the reaction Al(CH3)(Cp)* → Al(CH3)* + (Cp)* on Al/Sc-terminated Al3Sc(111) / optB88-vdW//rev-vdW-DF2 (remark: the same calculation in rev-vdW-DF2 missed its lab check) / barrier height from the adsorbed reactant to the transition state 0.17 eV
reaction IrO(cod)* → Ir(cod)* + O* on Ir(211), cod: 1,5-cyclooctadiene / r2SCAN+rVV10//rev-vdW-DF2 (remark: the same calculation in rev-vdW-DF2 missed its lab check) / barrier height from the adsorbed reactant to the transition state 0.47 eV
elementary step cyclo[CCH(O)CH₂CH₂CCHCH₂CH₂]* → cyclo[CCH(O)CH₂CH₂CCHCH₂CH]* + H* on the Rh(211) surface / r2SCAN+rVV10//rev-vdW-DF2 (remark: the same calculation in rev-vdW-DF2 missed its lab check; the slab's lower magnetic state isn't used) / barrier height from the adsorbed reactant to the transition state 0.25 eV
the reaction CH2C(CH)CH* → CH2CCH* + CH* on Ru/Si-terminated CsCl-type RuSi(110) / r2SCAN+rVV10//rev-vdW-DF2 (remark: the same calculation in rev-vdW-DF2 missed its lab check) / barrier height from the adsorbed reactant to the transition state 1.17 eV